NbSi (Cmcm) was studied in PBEsol+DMFT, where its maximum PM-phase persistent d-shell moment equals 0.041 μ_B, its largest instantaneous d-shell moment m_inst equals 1.724 μ_B and its quasiparticle mass enhancement equals 1.094. In5Ga3As8 (R3m) (on the lattice of In5Ga3P8) was studied in r²SCAN, where its calculated smallest direct gap equals 0.571 eV. Within r²SCAN, Ga2AlBP4 (P3m1) (remark: without LO-TO splitting) is found to have a highest Γ-point phonon frequency of 694 cm^-1. Sc3TaO (Pm-3m) was studied in r2SCAN+D3(BJ), where its DOS within ~0.2 eV of E_F equals 1.291 states/eV per atom.